Task: estimate the DFT (r2SCAN) result for amorphous In-Mg-Zn oxide (In:Mg:Zn = 3:1:2) (remark: a learned potential made the glass; not checked against measurements).
Answer: 4-fold coordinated In fraction 5 %, 5-fold coordinated In fraction 53 %, 6-fold coordinated In fraction 41 % and 7-fold coordinated In fraction 1 %